DFT results

| Formula | Space group | Theory | Shear modulus G [GPa] | Young's modulus [GPa] |
|---|---|---|---|---|
| BaMg$_{3}$Zn$_{2}$ | No. 191 | DFT-r2SCAN | 20 | 50 |
| Rb$_{2}$MnCl$_{6}$ | No. 225 | DFT-r2SCAN | 9 | 22 |